[DFT (PBEsol)] TaSiSe2 [P63/mmc]: lowest optical-branch frequency at the BZ center (negative for an imaginary mode) = 16.63 cm⁻¹
[r2SCAN meta-GGA] FeBaGeO6 [P312], with the lattice vectors of BaRuGeO6 (remark: doubtful): electronic density of states near the Fermi level (within about 0.2 eV) = 0.708 states/eV per atom
[HSE06 hybrid DFT] Sn3Ge3Cl16 [P1], +1.5% [100] uniaxial strain: theoretical E_g = 2.46 eV
[BEEF-vdW] PtTa [Pmma]: K_0 = 236 GPa
[HSE06 hybrid DFT] Cd3LiKO4 [Cm]: theoretical E_g^dir = 2.046 eV
[rMS-RPBEl] Co3Mn2Si [P-3m1]: electronic density of states near the Fermi level (within about 0.2 eV) = 0.309 states/eV per atom, spin polarisation in the vicinity of the Fermi level = 99.98 %, maximum site-projected spin moment = 3.030 μ_B
[DFT (PBEsol)] Ti2TaO6 [P-31c]: average volume per atom = 10.7 Å³/atom
[r2SCAN meta-GGA] Cd3Mg2S2Te3 [R3m]: electron band mass = 0.19 m₀
[PET-OMat-S (machine-learned potential)] Zn2CuPdSr4 [P-6m2]: average volume per atom = 33.8 Å³/atom
[DFT-LDA] Ga3InP4 [P-4m2], with the lattice vectors of InAl3P4: harmonic mean of the directional hole effective masses = 0.182 m₀
[HSE06 hybrid DFT] In2NSb [P3m1]: theoretical E_g = 0.00 eV
[MACE-MPA-0 (machine-learned potential)] Zn2PbAs3 [Cm]: shear modulus (VRH average) = 15.94 GPa, E_Hill = 43.49 GPa, Poisson's ratio (Voigt–Reuss–Hill average) = 0.364, speed of sound (longitudinal, polycrystalline) = 3.510 km/s, v_t (polycrystal) = 1.622 km/s, Debye temperature from elastic wave velocities = 184.3 K
[r2SCAN meta-GGA] Al7N2P2Sb3 [R3m]: electronic density of states near the Fermi level (within about 0.4 eV) = 0.118 states/eV per atom
[HSE06 hybrid DFT] InZnAgPd [F-43m]: theoretical E_g = 0.00 eV
[r2SCAN meta-GGA] Ir2As3N [P21], on the lattice of Ir2P3N (remark: doubtful: the result may have an error that comes from the set-up or the analysis): mean radius of the first coordination shell around the arsenic site = 2.235 Å
[DFT (PBEsol)] Mo2VTiO6 [R3], -1% [0001] uniaxial strain (remark: doubtful): average volume per atom = 10.2 Å³/atom